First-principles data

## InGaSb2 (space group #46)
PBE results
energy relative to the ordered P-4m2 structure: 2.827 meV per atom

## In6PAs2Sb3 (space group #8), under biaxial strain of -1% in the (100) plane
r2SCAN+rVV10 results
electronic density of states near the Fermi level (within about 0.4 eV): 0.387 states/eV per atom

## 2H-tin disulfide, under biaxial strain of +0.5% in the (0001) plane
MACE-MPA-0+D3(BJ) (machine-learned potential) results
cell volume per atom: 22 Å3/atom

## Ti2ZrO6 (space group Immm)
PBE results
theoretical density: 5.206 g cm⁻³
nearest-neighbor distance averaged over all atoms: 2.088 angstrom
a-axis lattice constant: 3.531 angstrom
lattice constant b: 4.936 angstrom
lattice parameter c: 10.36 angstrom
average distance from the Ti site to its 8 nearest neighbors: 2.116 angstrom
experimental value: Ti2ZrO6 (srilankite, Pbcn): density 4.77 g/cm³

## K3Co2Cl7 (space group I4/mmm)
PET-OMat-S (machine-learned potential) results
E_form: -1.4 eV atom⁻¹

## Li3Ag (space group #225)
PBE+D3 results
theoretical VBM–CBM gap: 0.0 eV

## MnNi3 (space group #221), under biaxial strain of +0.8% in the (110) plane
MACE-MPA-0 (machine-learned potential) results
strain energy E_s: 1.733 meV per atom
avg. in-plane stress (+ = tension): 2.979 GPa

## CdHgS2 (space group #156), P3m1-ordered, unlike-pair fraction 50%
PBEsol results
a-axis lattice constant: 4.146 angstrom
lattice parameter c: 20.24 angstrom
theoretical density: 6.234 g cm⁻³
nearest-neighbor distance averaged over all atoms: 2.530 angstrom